Simulation summary

orthorhombic MnCo₂B₄ (space group #71), spins parallel | rMS-RPBEl | magnetic moment: 0.26 μB/atom
trigonal TiMnTe₄ (space group #164), -1.5% biaxial strain in the (0001) plane | rev-vdW-DF2 | magnetic moment: 0.42 μB/atom
trigonal BaSrCo₄O₈ (space group #147), +3% uniaxial strain along [0001] | DFT-PBEsol | magnetic moment: 0.00 μB/atom
orthorhombic EuZnGa₂ (space group #63) | DFT-PBEsol | magnetic moment: 1.75 μB/atom
Cu2CrSiSe4 (space group Pmn21), +2.4% biaxial strain in the (100) plane | DFT-PBEsol | magnetic moment: 0.50 μB/atom
trigonal InMnGaCl₆ (space group #149), spins ferromagnetic | DFT-HSE06 | magnetic moment: 0.56 μB/atom
trigonal Zr₂Nb₃CrN₆ (space group #156) | DFT (LDA) | magnetic moment: 0.15 μB/atom
hexagonal Mn₃Ge, +0.75% uniaxial strain along [0001] | LAK | magnetic moment: 2.69 μB/atom [observed: unstrained Mn3Ge (D0_22, I4/mmm): saturation moment per atom 0.23 μB (298 K, composition Mn3.4Ge)]
orthorhombic Mn₃Fe₂Co₃ (space group #25) | DFT-PBEsol (remark: doubtful) | magnetic moment: 0.00 μB/atom
monoclinic Ag₄Fe₂Sn₂Se₇S (space group #6), at 2 GPa | DFT-HSE06 | magnetic moment: 0.00 μB/atom
tetragonal Cs₃MnO₄ (space group #121), on the lattice of Cs3ReO4 | DFT-PBEsol | magnetic moment: 0.25 μB/atom
orthorhombic Mn₅Ga (space group #65), +1% biaxial strain in the (001) plane | MS-B86bl (remark: doubtful) | magnetic moment: 0.39 μB/atom
GdSH (space group P-6m2) | LDA (VWN) | magnetic moment: 2.33 μB/atom
tetragonal Li₂MnCl₄ (space group #121), +2.4% biaxial strain in the (001) plane | DFT-PBEsol | magnetic moment: 0.71 μB/atom
monoclinic MnReB₈ (space group #10) | SCAN | magnetic moment: 0.08 μB/atom
orthorhombic lutetium nickelate (LuNiO₃) (space group #62), +4.5% shear strain between [010] and [100] | DFT-HSE06 | magnetic moment: 0.20 μB/atom
Rh4NiPt5 (space group P3m1) | DFT-PBEsol | magnetic moment: 0.26 μB/atom
rhombohedral dimanganese trisulfide (Mn₂S₃) (space group #167) | HSEsol | magnetic moment: 0.00 μB/atom
cubic cobalt metal (Co) (space group #223) | DFT (LDA) | magnetic moment: 1.61 μB/atom [observed: Co (phase not stated): saturation moment per atom 1.72 μB (saturation moment)]
Fe2Au6Ag (space group C2/m) | mBEEF | magnetic moment: 0.77 μB/atom
Sr2Cr2O5 (space group Pmmm), spins ferromagnetic | PBEsol+U+SOC (remark: doubtful) | magnetic moment: 0.67 μB/atom
FeCo2Ni2 (space group R3m), +1.5% biaxial strain in the (0001) plane | DFT (LDA) | magnetic moment: 1.30 μB/atom
rhombohedral TaMoCo₃Cu (space group #160) | SOGGA11 | magnetic moment: 0.32 μB/atom
tetragonal FeNi₃ (space group #139) | DFT-r2SCAN | magnetic moment: 1.27 μB/atom [observed: Fe0.25Ni0.75 (Pm-3m): saturation moment per atom 1.22 μB (single crystal, 300 K, atomically ordered, volume magnetization)]
CdLa2MnO6 (space group R3), R3 order with 71% unlike pairs | DFT-HSE06 | magnetic moment: 0.30 μB/atom
rhombohedral NiVO₃ (space group #148) | DFT-r2SCAN | magnetic moment: 0.60 μB/atom
orthorhombic ZrMnPt₂ (space group #47) | DFT-PBEsol (remark: not the ground state) | magnetic moment: 0.00 μB/atom
orthorhombic Fe₇Co (space group #47), on the lattice of Fe7Pt | DFT-PBEsol | magnetic moment: 2.33 μB/atom
CaFeSb2O6 (space group R3) | HSE12s | magnetic moment: 0.40 μB/atom
trigonal RuCo₆Ag₃ (space group #156), +2.4% uniaxial strain along [1-100] | DFT-PBEsol | magnetic moment: 0.92 μB/atom
cubic RuFeCoGa (space group #216) | r2SCAN+rVV10 | magnetic moment: 1.19 μB/atom
orthorhombic SrCo₂O₃ (space group #65), +2.25% shear strain between [001] and [010] | DFT-r2SCAN (remark: doubtful) | magnetic moment: 0.45 μB/atom